DFT results

r²SCAN+rVV10 with HSE06 band edges run on LiZnN(110) on top of Si(111) finished: valence band offset (LiZnN relative to Si) = -1.27 eV, conduction band offset (LiZnN relative to Si) = -0.490 eV
r²SCAN+rVV10 run on BaNb7O9(001) with a Pt(100) overlayer finished: work of separation per unit area = 2.36 J/m², shortest interfacial contact distance = 2.55 Å, work function of Pt minus that of BaNb7O9 = 2.80 eV
r²SCAN+rVV10 run on ferroelectric orthorhombic ZrO2(100) with a HfH2(101) overlayer finished: shortest interfacial contact distance = 2.09 Å, interface dipole potential step ΔV = -0.506 eV
r²SCAN+rVV10 with HSE06 band edges run on ZnSiN2(010) with a Nb(100) overlayer (remark: this method failed a lab check: a barrier's change between two metals on one substrate) finished: barrier height ΦBn = 2.10 eV, barrier height ΦBp = 2.78 eV